Computed values

| formula | space group | system | theory | remark | substitution energy E_sub [eV] |
|---|---|---|---|---|---|
| BaO9Si4 | P-6c2, #188 | Ni-for-Si substitution (6-fold site), 1 out of 8 | DFT (PBEsol) | - | 7.24 |
| BSc3Tl | R-3m, #166 | Se-for-B substitution, 1 out of 7 | HSE06 hybrid DFT | doubtful: it includes the strain energy of another functional's geometry | -2.83 |
| MgPbF6 | R-3 | Sn substituting for Pb, 1 in 4 | AM05 | doubtful: it includes the strain energy of another functional's geometry | -3.04 |
| AlBiS2 | C2/m, #12 | Sn-for-Al substitution, 1 out of 8 | rVV10 | doubtful: it includes the strain energy of another functional's geometry | 2.30 |